Relaxed structures from a DFT study of interstitial Ta at the Frank partial of vacancy type in Si (Fd-3m)

They can include metastable forms and reference structures, such as a clean host or a free molecule. Learned potentials proposed many of the starting structures, and made any amorphous part.

The defect in the dipole's cell (Si616Ta, charge +1), relaxed in r2SCAN:
617
Lattice="21.269 -20.057 -2.2998 19.0102 20.057 1.6686 0 0 15.3992" pbc="T T T"
Si 34.02 -6.078 -0.569
Si 34.022 -3.682 -0.592
Si 36.253 -2.799 -0.597
Si 31.85 -7.098 -0.535
Si 22.973 -13.406 -0.354
Si 23.002 -11.059 -0.36
Si 29.705 -10.63 -0.438
Si 25.229 -10.209 -0.386
Si 25.252 -7.863 -0.385
Si 20.745 -7.29 -0.356
Si 27.434 -6.912 -0.417
Si 20.754 -4.977 -0.357
Si 27.455 -4.574 -0.405
Si 22.963 -4.202 -0.363
Si 29.428 -3.238 -0.431
Si 18.635 -1.134 -0.387
Si 18.409 -17.285 -0.326
Si 20.685 -16.533 -0.337
Si 20.716 -14.185 -0.334
Si 16.162 -13.314 -0.296
Si 16.187 -10.945 -0.292
Si 18.474 -10.335 -0.326
Si 18.501 -8.013 -0.336
Si 14.022 -6.861 -0.294
Si 14.043 -4.53 -0.332
Si 16.353 -4.161 -0.348
Si 22.876 -1.908 -0.322
Si 25.02 -1.086 -0.277
Si 11.756 -9.68 -0.195
Si 11.729 -7.296 -0.163
Si 24.99 1.179 -0.177
Si 7.347 -6.03 -0.086
Si 7.383 -3.619 -0.042
Si 9.657 -2.876 -0.047
Si 0.55 0.389 0.032
Si 2.802 -0.38 0.051
Si 7.307 0.436 0.135
Si 9.545 -0.35 0.245
Si 29.227 1.38 0.947
Si 30.831 -0.64 1.079
Si 13.203 -1.363 1.265
Si 33.1 -0.516 1.276
Si 39.681 -0.384 1.319
Si 37.43 0.387 1.305
Si 30.726 -6.432 1.416
Si 30.703 -4.043 1.39
Si 32.902 -2.973 1.36
Si 15.484 -1.137 1.419
Si 30.447 3.366 1.402
Si 32.835 3.655 1.375
Si 32.887 6.096 1.412
Si 26.354 -13.283 1.545
Si 26.38 -10.913 1.535
Si 28.568 -9.934 1.5
Si 28.6 -7.559 1.499
Si 24.114 -7.17 1.548
Si 26.318 -3.949 1.544
Si 19.666 -1.915 1.538
Si 15.455 1.126 1.517
Si 26.256 4.596 1.541
Si 28.532 7.437 1.482
Si 28.507 9.809 1.514
Si 21.838 -17.293 1.586
Si 24.1 -16.5 1.577
Si 17.293 -14.127 1.62
Si 24.122 -14.141 1.568
Si 19.574 -13.43 1.595
Si 19.606 -11.09 1.595
Si 21.861 -10.331 1.57
Si 15.109 -10.072 1.642
Si 21.886 -7.997 1.568
Si 15.112 -7.728 1.625
Si 17.404 -7.23 1.591
Si 17.433 -4.932 1.576
Si 24.117 -4.84 1.565
Si 19.655 -4.22 1.568
Si 12.97 -3.644 1.591
Si 26.193 -1.64 1.645
Si 21.82 -1.144 1.585
Si 21.776 1.156 1.627
Si 17.565 1.947 1.583
Si 23.958 4.205 1.606
Si 19.56 5.008 1.643
Si 26.256 6.936 1.562
Si 21.778 8.05 1.631
Si 21.79 10.369 1.639
Si 24.067 11.003 1.6
Si 24.083 13.362 1.62
Si 12.835 -10.609 1.713
Si 23.931 1.929 1.71
Si 17.364 4.224 1.664
Si 12.773 4.406 1.735
Si 19.543 7.315 1.661
Si 14.984 7.795 1.71
Si 15.014 10.154 1.721
Si 17.238 11.038 1.686
Si 17.265 13.39 1.693
Si 19.519 14.188 1.666
Si 19.545 16.537 1.679
Si 21.819 17.296 1.665
Si 8.404 -6.962 1.824
Si 10.654 -6.347 1.787
Si 10.663 -3.932 1.836
Si 12.796 6.781 1.756
Si 10.557 10.56 1.776
Si 3.962 -3.541 1.913
Si 6.235 -2.793 1.9
Si 10.691 3.132 1.934
Si 6.218 3.648 1.94
Si 6.228 6.038 1.915
Si 8.41 7.028 1.883
Si 6.185 -0.385 2.034
Si 3.943 0.405 1.987
Si 3.978 2.795 1.951
Si 28.036 -0.237 2.229
Si 10.57 0.67 2.228
Si 12.621 -0.12 3.132
Si 29.93 -1.099 3.224
Si 36.327 -0.41 3.238
Si 34.099 0.378 3.238
Si 31.864 -7.124 3.345
Si 34.031 -6.098 3.298
Si 34.041 -3.708 3.294
Si 36.265 -2.808 3.257
Si 33.989 2.804 3.287
Si 36.266 3.563 3.268
Si 29.707 -10.637 3.422
Si 27.46 -6.887 3.441
Si 29.625 -3.448 3.392
Si 16.49 -1.895 3.36
Si 14.238 1.581 3.432
Si 29.57 4.176 3.431
Si 29.591 6.545 3.425
Si 31.86 7.062 3.359
Si 18.409 -17.284 3.524
Si 20.685 -16.531 3.512
Si 20.718 -14.183 3.516
Si 22.976 -13.402 3.496
Si 23.007 -11.053 3.491
Si 18.472 -10.34 3.525
Si 25.237 -10.2 3.466
Si 18.494 -8.02 3.514
Si 25.268 -7.849 3.468
Si 20.734 -7.301 3.495
Si 20.732 -4.992 3.495
Si 14.044 -4.532 3.517
Si 27.484 -4.533 3.469
Si 16.353 -4.161 3.499
Si 22.935 -4.224 3.489
Si 22.822 -1.938 3.51
Si 18.639 -1.135 3.452
Si 18.591 1.164 3.5
Si 20.74 1.937 3.541
Si 27.306 3.692 3.481
Si 22.875 4.971 3.538
Si 22.883 7.271 3.547
Si 25.167 7.795 3.499
Si 25.162 10.141 3.51
Si 27.43 10.715 3.459
Si 16.171 -13.316 3.554
Si 16.189 -10.951 3.558
Si 14.021 -6.864 3.555
Si 24.95 -1.13 3.554
Si 24.945 1.137 3.631
Si 13.976 3.861 3.634
Si 20.662 4.243 3.556
Si 16.164 4.814 3.6
Si 16.154 7.14 3.625
Si 18.376 7.995 3.591
Si 18.391 10.328 3.604
Si 20.642 11.105 3.57
Si 20.668 13.444 3.583
Si 16.118 14.127 3.624
Si 22.943 14.156 3.553
Si 16.135 16.491 3.623
Si 18.392 17.296 3.608
Si 11.753 -9.687 3.656
Si 11.729 -7.301 3.686
Si 11.66 7.469 3.695
Si 11.695 9.856 3.699
Si 13.87 10.867 3.654
Si 13.895 13.243 3.654
Si 7.345 -6.028 3.764
Si 7.382 -3.618 3.808
Si 9.656 -2.875 3.802
Si 27.246 1.36 3.769
Si 9.552 6.302 3.807
Si 2.801 -0.379 3.901
Si 0.55 0.388 3.885
Si 7.357 2.868 3.868
Si 9.543 3.876 3.853
Si 7.305 0.437 3.986
Si 9.545 -0.348 4.096
Si 30.799 0.293 5.02
Si 13.21 -1.362 5.115
Si 33.01 -0.474 5.14
Si 32.914 -2.921 5.217
Si 39.692 -0.384 5.179
Si 37.448 0.388 5.174
Si 30.608 2.918 5.206
Si 32.872 3.66 5.228
Si 30.741 -6.436 5.3
Si 30.78 -4.043 5.307
Si 15.493 -1.136 5.268
Si 32.905 6.088 5.262
Si 21.836 -17.293 5.438
Si 24.098 -16.499 5.427
Si 24.122 -14.139 5.419
Si 19.579 -13.426 5.447
Si 26.355 -13.28 5.397
Si 19.61 -11.087 5.445
Si 26.383 -10.909 5.387
Si 21.865 -10.326 5.42
Si 28.57 -9.928 5.356
Si 21.889 -7.993 5.417
Si 28.608 -7.549 5.359
Si 17.396 -7.237 5.441
Si 24.116 -7.157 5.396
Si 17.423 -4.939 5.427
Si 24.119 -4.828 5.408
Si 19.643 -4.226 5.42
Si 26.31 -3.892 5.392
Si 12.97 -3.643 5.44
Si 19.649 -1.921 5.386
Si 21.798 -1.153 5.43
Si 15.452 1.128 5.355
Si 17.561 1.947 5.414
Si 26.233 4.581 5.412
Si 26.253 6.924 5.412
Si 28.525 7.438 5.361
Si 28.504 9.808 5.378
Si 24.064 11.004 5.44
Si 17.301 -14.124 5.472
Si 15.102 -10.083 5.49
Si 15.105 -7.738 5.475
Si 26.118 -1.588 5.508
Si 21.756 1.147 5.468
Si 23.911 1.907 5.54
Si 17.364 4.224 5.509
Si 23.941 4.186 5.461
Si 19.56 5.008 5.485
Si 19.541 7.314 5.506
Si 21.775 8.049 5.476
Si 21.788 10.368 5.486
Si 17.237 11.038 5.536
Si 17.265 13.39 5.544
Si 24.08 13.363 5.465
Si 19.518 14.188 5.515
Si 19.545 16.538 5.529
Si 21.818 17.297 5.514
Si 12.828 -10.625 5.561
Si 10.654 -6.346 5.635
Si 12.773 4.406 5.585
Si 12.796 6.781 5.607
Si 14.984 7.794 5.561
Si 15.013 10.153 5.573
Si 10.565 10.543 5.646
Si 8.403 -6.959 5.675
Si 10.663 -3.931 5.684
Si 6.232 -2.79 5.75
Si 8.411 7.023 5.738
Si 3.959 -3.539 5.763
Si 27.747 0.114 5.783
Si 3.937 0.405 5.841
Si 3.977 2.794 5.802
Si 10.691 3.133 5.784
Si 6.217 3.646 5.792
Si 6.227 6.035 5.769
Si 6.181 -0.383 5.886
Si 10.575 0.671 6.078
Si 29.719 -0.706 6.859
Si 12.63 -0.116 6.982
Si 34.045 -3.679 7.146
Si 29.589 -3.188 7.147
Si 36.27 -2.801 7.114
Si 36.312 -0.405 7.094
Si 34.085 0.398 7.075
Si 34.011 2.818 7.142
Si 36.28 3.567 7.127
Si 31.872 -7.12 7.219
Si 34.031 -6.077 7.151
Si 16.494 -1.897 7.215
Si 29.613 3.997 7.168
Si 29.613 6.427 7.227
Si 31.857 7.042 7.201
Si 22.979 -13.395 7.347
Si 23.013 -11.044 7.341
Si 29.709 -10.633 7.275
Si 25.244 -10.18 7.314
Si 25.279 -7.822 7.314
Si 20.731 -7.304 7.344
Si 27.471 -6.83 7.283
Si 20.728 -4.997 7.344
Si 27.507 -4.452 7.293
Si 16.348 -4.163 7.35
Si 22.929 -4.226 7.336
Si 18.644 -1.139 7.312
Si 18.561 1.16 7.339
Si 14.253 1.582 7.283
Si 27.309 3.703 7.336
Si 25.154 7.811 7.331
Si 27.427 10.719 7.311
Si 18.412 -17.282 7.381
Si 20.688 -16.53 7.367
Si 20.721 -14.18 7.368
Si 16.17 -13.316 7.403
Si 16.188 -10.952 7.408
Si 18.471 -10.341 7.374
Si 18.491 -8.022 7.363
Si 14.019 -6.866 7.404
Si 14.04 -4.533 7.367
Si 22.777 -1.944 7.371
Si 24.884 -1.124 7.419
Si 20.699 1.936 7.37
Si 20.648 4.242 7.404
Si 16.165 4.812 7.448
Si 22.859 4.967 7.386
Si 22.876 7.269 7.392
Si 18.376 7.994 7.44
Si 25.156 10.152 7.351
Si 20.64 11.105 7.418
Si 20.666 13.444 7.434
Si 22.94 14.158 7.4
Si 11.753 -9.689 7.501
Si 11.727 -7.303 7.534
Si 24.856 1.143 7.508
Si 13.977 3.86 7.483
Si 16.154 7.139 7.476
Si 18.39 10.328 7.454
Si 13.875 10.861 7.513
Si 13.903 13.235 7.52
Si 16.123 14.125 7.48
Si 16.14 16.488 7.482
Si 18.396 17.296 7.462
Si 7.343 -6.019 7.61
Si 27.133 1.404 7.605
Si 11.663 7.463 7.553
Si 11.701 9.846 7.566
Si 7.382 -3.612 7.656
Si 9.658 -2.874 7.651
Si 0.545 0.388 7.748
Si 7.357 2.867 7.72
Si 9.544 3.874 7.706
Si 9.554 6.298 7.662
Si 2.798 -0.38 7.759
Si 7.307 0.436 7.835
Si 9.548 -0.347 7.944
Si 30.695 0.369 8.85
Si 13.212 -1.361 8.964
Si 32.929 -0.431 8.959
Si 39.668 -0.383 9.039
Si 37.412 0.389 9.04
Si 30.708 -6.338 9.116
Si 30.717 -3.895 9.097
Si 32.891 -2.874 9.056
Si 15.493 -1.137 9.119
Si 30.595 2.927 9.066
Si 32.866 3.664 9.076
Si 32.905 6.087 9.11
Si 26.356 -13.272 9.245
Si 26.385 -10.897 9.234
Si 28.568 -9.906 9.199
Si 28.607 -7.518 9.197
Si 24.118 -7.15 9.242
Si 26.314 -3.875 9.23
Si 15.465 1.127 9.213
Si 26.22 4.648 9.223
Si 26.243 6.971 9.244
Si 28.539 7.394 9.165
Si 28.512 9.78 9.206
Si 21.838 -17.291 9.29
Si 24.1 -16.496 9.279
Si 17.297 -14.125 9.322
Si 24.124 -14.135 9.269
Si 19.576 -13.427 9.296
Si 19.61 -11.087 9.294
Si 21.865 -10.323 9.269
Si 15.104 -10.079 9.339
Si 21.89 -7.99 9.264
Si 15.106 -7.735 9.324
Si 17.397 -7.235 9.29
Si 17.422 -4.938 9.276
Si 24.124 -4.821 9.25
Si 19.641 -4.227 9.27
Si 12.972 -3.642 9.29
Si 19.655 -1.922 9.256
Si 26.097 -1.576 9.346
Si 21.805 -1.152 9.31
Si 21.669 1.147 9.314
Si 17.577 1.945 9.278
Si 23.933 4.198 9.309
Si 19.552 5.006 9.335
Si 21.772 8.049 9.323
Si 21.786 10.369 9.333
Si 24.06 11.013 9.283
Si 24.079 13.369 9.312
Si 12.829 -10.617 9.409
Si 23.793 1.924 9.377
Si 17.359 4.22 9.36
Si 12.776 4.403 9.438
Si 19.539 7.313 9.356
Si 14.986 7.792 9.415
Si 15.015 10.152 9.431
Si 17.239 11.037 9.39
Si 17.265 13.39 9.401
Si 19.519 14.188 9.369
Si 19.542 16.538 9.386
Si 21.816 17.295 9.368
Si 8.405 -6.954 9.512
Si 10.655 -6.343 9.482
Si 10.664 -3.929 9.533
Si 12.799 6.778 9.464
Si 10.567 10.545 9.508
Si 3.962 -3.543 9.614
Si 6.235 -2.792 9.601
Si 27.716 0.134 9.551
Si 10.693 3.13 9.635
Si 6.217 3.647 9.642
Si 6.228 6.037 9.62
Si 8.411 7.025 9.59
Si 6.186 -0.384 9.735
Si 3.945 0.405 9.69
Si 3.977 2.795 9.653
Si 10.575 0.67 9.928
Si 29.662 -0.622 10.755
Si 12.628 -0.117 10.831
Si 33.968 0.397 10.948
Si 31.834 -7.058 11.046
Si 34.008 -6.05 10.999
Si 33.994 -3.648 11.004
Si 29.564 -3.124 11.01
Si 36.236 -2.793 10.969
Si 36.235 -0.397 10.953
Si 33.992 2.819 10.992
Si 36.268 3.565 10.977
Si 29.607 4.03 11.017
Si 31.858 7.052 11.045
Si 29.706 -10.625 11.115
Si 27.471 -6.822 11.128
Si 27.511 -4.441 11.13
Si 16.492 -1.893 11.069
Si 14.252 1.578 11.133
Si 27.289 3.83 11.144
Si 29.609 6.45 11.068
Si 27.428 10.726 11.135
Si 18.403 -17.281 11.23
Si 20.683 -16.528 11.217
Si 20.719 -14.179 11.217
Si 22.978 -13.393 11.196
Si 23.013 -11.042 11.19
Si 18.473 -10.337 11.223
Si 25.243 -10.177 11.163
Si 18.495 -8.018 11.213
Si 25.28 -7.818 11.16
Si 20.736 -7.3 11.193
Si 20.731 -4.993 11.192
Si 14.045 -4.528 11.217
Si 16.353 -4.16 11.202
Si 22.933 -4.227 11.183
Si 22.829 -1.943 11.245
Si 18.641 -1.134 11.171
Si 18.577 1.165 11.216
Si 26.934 1.566 11.187
Si 22.851 4.978 11.232
Si 22.875 7.279 11.242
Si 25.147 7.841 11.172
Si 25.153 10.174 11.196
Si 16.17 -13.309 11.252
Si 16.191 -10.945 11.257
Si 11.757 -9.676 11.348
Si 14.024 -6.859 11.253
Si 24.953 -1.121 11.31
Si 24.721 1.141 11.331
Si 20.72 1.941 11.264
Si 13.981 3.856 11.335
Si 20.644 4.246 11.255
Si 16.167 4.809 11.301
Si 16.158 7.135 11.327
Si 18.38 7.992 11.292
Si 18.394 10.325 11.305
Si 20.644 11.104 11.269
Si 20.67 13.442 11.284
Si 16.118 14.131 11.334
Si 22.944 14.153 11.252
Si 16.13 16.495 11.344
Si 18.389 17.297 11.319
Si 11.731 -7.293 11.383
Si 11.664 7.465 11.407
Si 11.701 9.85 11.423
Si 13.872 10.871 11.366
Si 13.895 13.251 11.375
Si 7.347 -6.029 11.46
Si 7.384 -3.618 11.506
Si 9.658 -2.875 11.502
Si 9.556 6.298 11.511
Si 2.804 -0.381 11.603
Si 0.555 0.39 11.589
Si 7.358 2.867 11.569
Si 9.545 3.873 11.555
Si 7.309 0.436 11.685
Si 9.548 -0.349 11.794
Si 13.205 -1.361 12.815
Si 32.828 -2.859 12.93
Si 32.774 -0.412 12.858
Si 39.678 -0.383 12.869
Si 30.463 0.42 12.943
Si 37.426 0.391 12.856
Si 30.578 2.979 12.922
Si 32.857 3.68 12.92
Si 28.568 -9.914 13.042
Si 28.599 -7.53 13.043
Si 30.683 -6.318 12.973
Si 30.645 -3.867 12.99
Si 15.486 -1.137 12.97
Si 27.759 0.367 12.954
Si 26.193 4.711 13.048
Si 32.903 6.103 12.96
Si 28.525 7.462 12.982
Si 28.506 9.827 13.041
Si 21.839 -17.292 13.136
Si 24.101 -16.498 13.125
Si 24.124 -14.137 13.117
Si 19.574 -13.427 13.146
Si 26.356 -13.275 13.092
Si 19.609 -11.086 13.144
Si 26.383 -10.903 13.081
Si 21.865 -10.323 13.119
Si 21.893 -7.988 13.113
Si 17.406 -7.226 13.141
Si 24.123 -7.151 13.093
Si 17.433 -4.929 13.128
Si 24.13 -4.818 13.097
Si 19.655 -4.218 13.122
Si 26.33 -3.893 13.078
Si 12.971 -3.643 13.141
Si 19.667 -1.912 13.105
Si 15.456 1.127 13.067
Si 17.565 1.947 13.136
Si 26.237 7.022 13.087
Si 24.066 11.005 13.145
Si 17.292 -14.124 13.171
Si 15.115 -10.063 13.188
Si 15.115 -7.722 13.174
Si 26.258 -1.569 13.231
Si 21.82 -1.14 13.16
Si 21.746 1.163 13.203
Si 17.363 4.223 13.215
Si 23.926 4.214 13.154
Si 19.559 5.008 13.192
Si 19.543 7.314 13.21
Si 21.776 8.052 13.177
Si 21.79 10.37 13.186
Si 17.242 11.036 13.238
Si 17.269 13.389 13.247
Si 24.082 13.363 13.168
Si 19.522 14.186 13.217
Si 19.547 16.536 13.233
Si 21.82 17.294 13.217
Si 12.841 -10.593 13.26
Si 10.655 -6.345 13.335
Si 23.892 1.938 13.306
Si 12.777 4.397 13.287
Si 12.803 6.771 13.31
Si 14.988 7.79 13.262
Si 15.019 10.15 13.275
Si 10.549 10.584 13.344
Si 8.405 -6.96 13.369
Si 10.664 -3.931 13.384
Si 8.411 7.031 13.434
Si 3.964 -3.543 13.464
Si 6.236 -2.794 13.45
Si 3.946 0.405 13.538
Si 3.98 2.795 13.501
Si 10.692 3.129 13.485
Si 6.219 3.649 13.49
Si 6.229 6.039 13.466
Si 6.186 -0.386 13.584
Si 10.572 0.669 13.778
Si 12.623 -0.118 14.683
Si 34.043 0.39 14.722
Si 36.289 -0.402 14.765
Si 33.976 2.812 14.835
Si 36.258 3.566 14.831
Si 29.595 4.234 14.781
Si 16.488 -1.894 14.915
Ta 28.917 -0.611 14.855
Si 27.307 3.88 14.918
Si 29.6 6.593 14.891
Si 31.871 7.082 14.894
Si 14.245 1.578 14.987
Si 27.261 1.571 14.976
Si 27.431 10.718 14.999
Si 18.577 1.165 15.063
Si 20.72 1.941 15.114
Si 20.655 4.247 15.112
Si 22.866 4.981 15.091
Si 22.88 7.279 15.097
Si 25.161 7.816 15.052
Si 18.38 7.994 15.143
Si 25.159 10.156 15.063
Si 20.645 11.104 15.121
Si 20.67 13.442 15.134
Si 22.945 14.153 15.104
Si 13.979 3.857 15.186
Si 16.166 4.812 15.152
Si 16.157 7.138 15.177
Si 11.661 7.467 15.242
Si 11.697 9.854 15.247
Si 18.395 10.326 15.155
Si 13.871 10.868 15.203
Si 13.895 13.245 15.203
Si 16.118 14.129 15.174
Si 16.132 16.494 15.177
Si 18.391 17.297 15.159
Si 7.358 2.868 15.417
Si 9.544 3.875 15.402
Si 9.554 6.301 15.356
